Calculated properties

compound; symmetry; case; theory; remark; result
HfGeO4; P-4m2; -; r2SCAN; doubtful; hole eff. mass (directional harmonic avg.) 1.630 m_e
CuAgCl₂; No. 115; P = 3 GPa; MACE-MPA-0 (machine-learned potential); doubtful: it relaxed to a cell whose proportions differ from the given one's by over 8%; volume 22.0 Å³ per atom